[SevenNet-0 (machine-learned potential)] RuCu5Pd3 (Imm2, no. 44) (remark: without LO-TO splitting): highest zone-center phonon frequency = 199 cm-1
[MACE-MPA-0 (machine-learned potential)] Cs2CuTe2 (C2/m) (remark: without LO-TO splitting): highest zone-center phonon frequency = 137 cm-1
[SevenNet-l3i5 (machine-learned potential)] Ba2ScS4 (I4/mmm, no. 139) (remark: without LO-TO splitting): highest zone-center phonon frequency = 338 cm-1
[PBEsol] Nb2TaW6 (C2/m, no. 12) (remark: without LO-TO splitting): highest zone-center phonon frequency = 258 cm-1
[PET-OMAD-S+D3(BJ) (machine-learned potential)] C10H6O6 (C2/c, no. 15), pressurized to 4.5 GPa (remark: without LO-TO splitting): highest zone-center phonon frequency = 3246 cm-1
[PBEsol] CuAlSiO4 (I-4, no. 82) (remark: without LO-TO splitting): highest zone-center phonon frequency = 924 cm-1
[PET-OMat-S (machine-learned potential)] YPdSi (P63/mmc) (remark: without LO-TO splitting): highest zone-center phonon frequency = 307 cm-1
[PBEsol] Rb2SrZn2S4 (C2/m, no. 12) (remark: without LO-TO splitting): highest zone-center phonon frequency = 321 cm-1
[PET-OMat-S (machine-learned potential)] LaYCo2CSi2 (Cm, no. 8) (remark: without LO-TO splitting): highest zone-center phonon frequency = 820 cm-1
[PBEsol] Sr2AuAsO6 (C2/m, no. 12) (remark: without LO-TO splitting): highest zone-center phonon frequency = 705 cm-1
[HSE06] ordered NbW0.8Mo0.2 (P4/mmm, no. 123) (remark: without LO-TO splitting): highest zone-center phonon frequency = 265 cm-1
[WC] NaAgMnH6 (F-43m, no. 216) (remark: without LO-TO splitting): highest zone-center phonon frequency = 1721 cm-1
[PET-OMAD-S (machine-learned potential)] In4N2AsSb (Pmm2) (remark: without LO-TO splitting): highest zone-center phonon frequency = 422 cm-1
[r2SCAN] Cd3NbAu4 (P4/mmm, no. 123) (remark: without LO-TO splitting): highest zone-center phonon frequency = 188 cm-1
[rVV10] FeRh4ZnPb2 (P4/mmm) (remark: without LO-TO splitting): highest zone-center phonon frequency = 188 cm-1
[r2SCAN] CoNiAgCu (Pmm2, no. 25) (remark: without LO-TO splitting): highest zone-center phonon frequency = 263 cm-1